First-principles data

Task: estimate the r²SCAN with HSE06 band edges result for the hydrogen interstitial (H_i) in SrY2Si3O10 (P-1, no. 2) (optimal growth conditions for forming the defect).
Answer: energy of formation for net charge +1 with the electron chemical potential at the VBM -2.32 eV and energy of formation for net charge -1 with the electron chemical potential at the VBM 6.58 eV

Q: What does r²SCAN with HSE06 band edges give for iron substituting for tellurium (FeTe) in γ-TeO2 (P212121, no. 19) (optimal growth conditions for forming the defect)?
A: The energy of formation for net charge -4 with the electron chemical potential at the VBM is 14.01 eV.

Q: What does r²SCAN with HSE06 band edges give for nickel substituting for magnesium (NiMg) in CuMg2InS4 (I-42m, no. 121) (optimal growth conditions for forming the defect) (remark: further charges may be stable)?
A: The energy of formation for net charge +2 with the electron chemical potential at the VBM is 0.15 eV, the energy of formation for net charge +1 with the electron chemical potential at the VBM is -0.31 eV, the energy of formation for net charge 0 with the electron chemical potential at the VBM is 0.32 eV, the energy of formation for net charge -1 with the electron chemical potential at the VBM is 2.39 eV and the energy of formation for net charge -2 with the electron chemical potential at the VBM is 5.67 eV.

Task: estimate the r²SCAN with HSE06 band edges result for fluorine substituting for oxygen (FO) in Sr2(NO3)(OH)3 (P-62m, no. 189) (3f (0.81, 0, 0), μ_i fixed by equilibrium with the decomposition products).
Answer: energy of formation for net charge +1 with the electron chemical potential at the VBM 1.88 eV, energy of formation for net charge 0 with the electron chemical potential at the VBM 2.15 eV and energy of formation for net charge -1 with the electron chemical potential at the VBM 4.98 eV